DFT results

We ran rev-vdW-DF2 on K_Sr in SrMgPdZn intermetallic in R3m (sublattice concentration 1/13) (remark: doubtful: it includes the strain energy of another functional's geometry) and found that its substitution energy is 1.14 eV.
We ran PBEsol+SOC on IrCo₃Ni₂ intermetallic in P3m1 and found that its density of states within about 0.2 eV of the Fermi level is 1.239 states/eV per atom, its largest spin moment on one atom is 1.705 μB and its largest orbital moment on one atom, in size is 0.090 μB.
We ran vdW-DF-cx on Fe2Pt2Ni5 in C2/m (remark: doubtful: it includes the strain energy of another functional's geometry) and found that its formation energy is -0.03 eV per atom.
We ran HSEsol on a (110) thin film of titanium niobium antimonide (Ti₂NbSb) (around 10 Å in thickness, indices relative to the ordered structure's axes, outermost Sb exchanged for P) and found that its calculated band gap is 0.00 eV.
We ran HSE06 on SrIr2In2 in P4/nmm and found that its calculated band gap is 0.00 eV.
We ran PBEsol on the (100) facet of yttrium tantalum germanide (YTaGe) in P4/nmm (8.0 Å slab) and found that its calculated band gap is 0.00 eV.
We ran r²SCAN+rVV10 on a two-dimensional crystal of platinum disulfide in Pbca (3-layer) and found that its electron affinity is 3.95 eV.
When La₂Ir₂Al₃ intermetallic in C2/m is calculated with HSE06, the volume is 20.8 Å³ per atom.